compound & symmetry & case & experiment & method & calculated VBM–CBM gap [eV] \\
\hline
MgZnO2 & R-3m & - & Mg0.5Zn0.5O (alloy): band gap 4.5 eV (film, metastable solid solution) & RS-DDH & 5.15 \\
CaSnSb$_{2}$O$_{8}$ & Cmmm & - & - & DFT-r2SCAN & 1.51 \\
Mo$_{3}$In & P4/mmm & - & - & r2SCAN+SOC & 0.00 \\
rhombohedral KNbO$_{3}$ & - & (0001) biaxial strain, ε = -1% & - & DFT-HSE06 & 3.45 \\